Computed values

According to HSE06 hybrid DFT, MnZnTeO6 [P-31c] has a highest Mn on-site moment magnitude within atom-centered spheres of 2.61 Bohr magnetons.